DFT results

The (11-21) surface plane of SrPd3Cu2 (#191) was studied in r2SCAN+rVV10, where its surface energy σ equals 1.58 J/m^2.
Within r²SCAN, the (140) surface plane of CaSnO3 (#62) is found to have a surface energy σ of 1.51 J/m^2.